DFT results

crystal; case; method; remark; result
O vacancy near the amorphous HfO2/amorphous InGaZn4O7 interface; 2.7 Å into the amorphous InGaZn4O7 from interface 1, total charge +2, reaction: H in the O vacancy + H on a nearby anion → the vacancy + H2; HSE06 hybrid DFT; "one path at one site in one model; not checked against measurements"; "barrier for the forward reaction 0.70 eV; energy of the transition state relative to the final state 0.23 eV; reaction energy, ΔE 0.47 eV"
Si dangling bond back-bonded to three N atoms near the interface of Si3N4 on the polar faces of GaN; 1.0 Å into the amorphous Si3N4 from interface 2, the N face, (000-1), of GaN against Si3N4, total charge 0, reaction: Si-H + NH3 → Si-NH2 + H2; HISS; "one path at one site in one model; not checked against measurements"; "barrier for the forward reaction 2.29 eV; energy of the transition state relative to the final state 1.32 eV; reaction energy, ΔE 0.97 eV"
threefold-coordinated As with a dangling bond, bonded to one As, one Ga and one In, near the interface of Al2O3 on the As-terminated In0.5Ga0.5As(001) surface; 1.4 Å into the In0.5Ga0.5As from interface 2, the lower As-terminated (001) face of In0.5Ga0.5As against Al2O3, total charge 0, reaction: among the atoms of As• + HF, a step that breaks As-H and forms As-H; r²SCAN+rVV10; "one path at one site in one model; a more direct path may be much lower; more than one step, with one saddle converged; not checked against measurements"; barrier for the forward reaction 1.95 eV
a C dangling bond (backed by three Si) near the interface of SiO2 on the polar faces of 4H-SiC; 0.8 Å into the 4H-SiC from interface 2, the C face, (000-1), of 4H-SiC against SiO2, total charge 0, reaction: C-H → bare C + H on a nearby anion; RPBE; "one path at one site in one model; the same calculation in HSE06 missed its lab check"; "barrier for the forward reaction 2.71 eV; energy of the transition state relative to the final state 0.42 eV; reaction energy, ΔE 2.29 eV"